amorphous oxide of In and Zn in the atomic ratio 1:2, O atom (bonded to 2 In and 1 Zn; 2.76 Å from the defect) at interstitial H (charge +1; as a hydroxyl; nearest metals Zn at 2.4 Å, Zn at 2.5 Å, Zn at 2.6 Å, In at 2.7 Å and Zn at 3.0 Å) / r²SCAN (remark: not checked against measurements; a learned potential made the glass; without the cell's charged background, about 0.2 eV higher per unit of positive charge; with the core hole its sign may differ) / initial-state O 1s core-level shift (CLS) from the mean O binding energy in the defect-free film 0.02 eV / initial-state oxygen 1s core-electron binding energy minus that of the same atom without the defect 0.10 eV
amorphous In-Ga-Zn oxide (In:Ga:Zn = 2:1:3), O atom (bonded to 2 In, 1 Ga and 1 Zn; 3.89 Å from the defect) at an O vacancy (charge +2; the missing O was bonded to 3 In and 1 Zn; nearest metals In at 2.1 Å, In at 2.4 Å, In at 2.7 Å, Zn at 2.8 Å and Zn at 3.4 Å) / r²SCAN (remark: not checked against measurements; a learned potential made the glass; includes a lasting rearrangement of the glass; without the cell's charged background, about 0.2 eV higher per unit of positive charge; with the core hole its sign may differ) / initial-state O 1s core-level shift (CLS) from the mean O binding energy in the defect-free film 0.56 eV / initial-state oxygen 1s core-electron binding energy minus that of the same atom without the defect -0.13 eV
amorphous oxide of Ga and Zn in the atomic ratio 1:2, O atom (bonded to 4 Zn; 3.56 Å from the defect) at interstitial H (charge -1; as a hydroxyl; nearest metals Zn at 2.4 Å, Zn at 2.5 Å, Ga at 2.6 Å, Zn at 2.7 Å and Ga at 3.2 Å) / r²SCAN (remark: not checked against measurements; a learned potential made the glass; the structure isn't a minimum in HSE06; metals trap two of the electrons, and in HSE06 such forms are almost never as stable as charge +1; includes a lasting rearrangement of the glass; without the cell's charged background, about 0.2 eV higher per unit of positive charge; with the core hole its sign may differ) / initial-state O 1s core-level shift (CLS) from the mean O binding energy in the defect-free film -0.08 eV / initial-state oxygen 1s core-electron binding energy minus that of the same atom without the defect 0.51 eV
amorphous-phase InGaZnO4, O atom (bonded to 3 In; 3.11 Å from the defect) (the higher in shift of 2 such) at an O vacancy with one H 2.6 Å away (charge -1; as H on metal; the missing O was bonded to 1 In, 1 Ga and 1 Zn; the metals nearest to the vacant site are In at 1.5 Å, Ga at 1.6 Å, Ga at 2.6 Å, Ga at 3.5 Å and Ga at 3.6 Å) / r²SCAN (remark: not checked against measurements; a learned potential made the glass; the structure isn't a minimum in HSE06; metals trap two of the electrons, and in HSE06 such forms are almost never as stable as charge +1; without the cell's charged background, about 0.2 eV higher per unit of positive charge; with the core hole its sign may differ) / initial-state O 1s core-level shift (CLS) from the mean O binding energy in the defect-free film -0.50 eV / initial-state oxygen 1s core-electron binding energy minus that of the same atom without the defect -0.08 eV
amorphous In-Ga-Zn oxide (In:Ga:Zn = 10:1:1), O atom (bonded to 2 In and 2 Zn; 3.43 Å from the defect) at an O vacancy (charge 0; the missing O was bonded to 4 In; nearest metals In at 1.7 Å, In at 2.0 Å, In at 2.5 Å, In at 2.9 Å and Zn at 3.7 Å) / r²SCAN (remark: not checked against measurements; a learned potential made the glass; with the core hole its sign may differ) / initial-state O 1s core-level shift (CLS) from the mean O binding energy in the defect-free film 0.00 eV / initial-state oxygen 1s core-electron binding energy minus that of the same atom without the defect 0.03 eV
amorphous oxide of In and Ga in the atomic ratio 2:1, O atom (bonded to 2 In and 1 Ga; 2.84 Å from the defect) at interstitial H (charge -1; as a hydroxyl; nearest metals In at 2.5 Å, In at 2.7 Å, In at 2.7 Å, In at 2.7 Å and In at 2.8 Å) / r²SCAN (remark: not checked against measurements; a learned potential made the glass; metals trap two of the electrons, and in HSE06 such forms are almost never as stable as charge +1; includes a lasting rearrangement of the glass; without the cell's charged background, about 0.2 eV higher per unit of positive charge; with the core hole its sign may differ) / initial-state O 1s core-level shift (CLS) from the mean O binding energy in the defect-free film -0.10 eV / initial-state oxygen 1s core-electron binding energy minus that of the same atom without the defect -0.10 eV
amorphous oxide of Ga and Zn in the atomic ratio 1:1, O atom (bonded to 2 Ga and 1 Zn; 3.42 Å from the defect) at an O vacancy holding one H (charge +1; as H on metal; the missing O was bonded to 2 Ga and 1 Zn; nearest metals Ga at 1.5 Å, Ga at 2.1 Å, Zn at 2.3 Å, Ga at 3.3 Å and Ga at 3.4 Å) / r²SCAN (remark: not checked against measurements; a learned potential made the glass; without the cell's charged background, about 0.2 eV higher per unit of positive charge; with the core hole its sign may differ) / initial-state O 1s core-level shift (CLS) from the mean O binding energy in the defect-free film 0.08 eV / initial-state oxygen 1s core-electron binding energy minus that of the same atom without the defect 0.03 eV
amorphous oxide of In and Ga in the atomic ratio 3:1, O atom (bonded to 3 In; to 4 In without the defect; 2.66 Å from the defect) at an O vacancy holding one H (charge -1; as H on metal; the missing O was bonded to 3 In and 1 Ga; nearest metals In at 1.9 Å, In at 2.0 Å, Ga at 2.1 Å, In at 2.7 Å and Ga at 3.7 Å) / r²SCAN (remark: not checked against measurements; a learned potential made the glass; it may ionize in a larger cell; metals trap two of the electrons, and in HSE06 such forms are almost never as stable as charge +1; without the cell's charged background, about 0.2 eV higher per unit of positive charge; with the core hole its sign may differ) / initial-state O 1s core-level shift (CLS) from the mean O binding energy in the defect-free film -0.33 eV / initial-state oxygen 1s core-electron binding energy minus that of the same atom without the defect 0.07 eV